With RPBE//r2SCAN+rVV10, we obtain for the reaction Y-O-H* + ZrCl4 → Y-O-ZrCl3* + HCl (next cycle's ligand exchange; following O-H* + YCp3 → O-Y(C5H5)2* + CpH and then O-Y(C5H5)2* + H2O → O-Y(C5H5)(OH)* + CpH and then O-Y(C5H5)(OH)* + H2O → O-Y(OH)2* + CpH; the grafted Y is bonded to three O and one OH of the surface) on (101) surface of α-cristobalite SiO₂ with 4.9 Q³ silanols per nm² (1.63 nm² supercell) (remark: r2SCAN+rVV10 missed its lab check on barriers; a surface group had already gained or lost an atom, unlike in the equation; the starting fragment isn't quite the equation's) an activation energy E_a measured from the adsorbed state of 1.10 eV, an E(TS) − E(separated reactants) of -0.12 eV, a reverse barrier from the adsorbed products of 0.06 eV and an effective activation barrier E_eff (maximum height of any state above any preceding state, desorption included) of 1.23 eV.